Calculated properties

Calculations on the reaction OH(surface) + 1/2 F2(g) → F(surface) + 1/2 O2(g) + 1/2 H2(g) on β-Si3N4(0001) with 6.0 OH and 6.0 NH per nm², after replacing 2.0 OH per nm² by F (1.50 nm² slab cell) with RPBE//r2SCAN+rVV10 (remark: not checked against measurements; the starting surface has a lower form) yield an average ΔE of reaction over the coverage range from zero to the present coverage of -0.82 eV. Calculations on the reaction 1/2 H2(g) → H(surface) on originally adsorbate-free Si(100) with buckled dimer rows in p(2×2) order, with 3.4 H nm⁻² added by adsorption (1.18 nm² slab cell) with r2SCAN+rVV10 (remark: this method missed its lab check on metals) yield an average ΔE of reaction over the coverage range from zero to the present coverage of -1.06 eV and a ΔEr averaged over the coverage interval starting at 1.7 nm⁻² and ending at this coverage of -1.08 eV. Calculations on the reaction HF(g) → HF(surface, split or whole) on reconstructed fluorinated rutile TiO2(110) surface with terminal and bridging F, after adsorption of 1.7 HF/nm² (1.15 nm² slab cell) with HSE06//r2SCAN+rVV10 (remark: not checked against measurements; a rebuilt layer, which a real surface needn't reach; sensitive to the slab's thickness) yield an average ΔE of reaction over the coverage range from zero to the present coverage of -0.70 eV and a ΔEr averaged over the coverage interval starting at 0.9 nm⁻² and ending at this coverage of -0.72 eV. Calculations on the reaction NH2(surface) + HCl(g) → Cl(surface) + NH3(g) on AlN(0001) with 75% of the surface Al atoms terminated by NH2 and 25% by NH3, after replacement of 3.0 NH2/nm² with Cl (1.00 nm² slab cell) with r2SCAN+rVV10 (remark: not checked against measurements; the polar slab has an unscreened field) yield an average ΔE of reaction over the coverage range from zero to the present coverage of -1.01 eV and a ΔEr averaged over the coverage interval starting at 1.0 nm⁻² and ending at this coverage of -0.94 eV. Calculations on the reaction O(surface) + H2S(g) → S(surface) + H2O(g) on rearranged form of bare monoclinic HfO2(001), after replacing 5.7 O per nm² by S (1.05 nm² cell) with rev-vdW-DF2//r2SCAN+rVV10 (remark: not checked against measurements; a rebuilt layer, which a real surface needn't reach) yield an average ΔE of reaction over the coverage range from zero to the present coverage of -0.02 eV and a ΔEr averaged over the coverage interval starting at 2.8 nm⁻² and ending at this coverage of 0.17 eV. Calculations on the reaction O(g) → O(surface) on initially bare Cu(110), after adsorbing 11.2 O per nm² (0.72 nm² cell) with r2SCAN+rVV10 (remark: this method missed its lab check; a rebuilt layer, which a real surface needn't reach; r2SCAN+rVV10's magnetism here may be an artefact) yield an average ΔE of reaction over the coverage range from zero to the present coverage of -4.70 eV. With r2SCAN+rVV10, we obtain for the reaction F(g) → F(surface) on initially bare Al(110), after adsorbing 8.9 F per nm² (0.90 nm² cell) (remark: this method missed its lab check; a rebuilt layer, which a real surface needn't reach) an average ΔE of reaction over the coverage range from zero to the present coverage of -5.65 eV. Calculations on the reaction Br(g) → Br(surface) on initially bare Ge(100), with buckled dimers (p(2×2)), after adsorbing 6.3 Br per nm² (1.28 nm² cell) with RPBE//r2SCAN+rVV10 (remark: r2SCAN+rVV10 missed its lab check on metals) yield an average ΔE of reaction over the coverage range from zero to the present coverage of -2.54 eV. Calculations on the reaction H(surface) + HI(g) → I(surface) + H2(g) on Si0.5Ge0.5(100)(2×1) with one H per dimer atom, after H-to-I exchange of 4.9 H/nm² (1.23 nm² slab cell) with HSE06//r2SCAN+rVV10 (remark: r2SCAN+rVV10 missed its lab check on metals; one random arrangement of the alloy) yield an average ΔE of reaction over the coverage range from zero to the present coverage of -0.67 eV and a ΔEr averaged over the coverage interval starting at 3.3 nm⁻² and ending at this coverage of -0.50 eV. With RPBE//r2SCAN+rVV10, we obtain for the reaction 1/2 Br2(g) → Br(surface) on initially bare Ir(111), after adsorbing 15.7 Br per nm² (0.76 nm² cell) (remark: r2SCAN+rVV10 missed its lab check; a rebuilt layer, which a real surface needn't reach) an average ΔE of reaction over the coverage range from zero to the present coverage of -0.44 eV and a ΔEr averaged over the coverage interval starting at 11.8 nm⁻² and ending at this coverage of 0.02 eV.